Computed values

SiH<sub>3</sub> on F-precovered Ir(211) (12.8 F/nm²) (simulation cell of 1.09 nm² in the surface plane) was studied in rev-vdW-DF2 (remark: this method missed its lab check on clean surfaces; the layer rearranges into a higher form than its reference, and a lower one may exist; a pose with a barely broken bond is lower; an adsorbed state may be short-lived), where its formation energy ΔE<sub>f</sub> with respect to gaseous SiH<sub>4</sub> and H<sub>2</sub> equals -1.20 eV.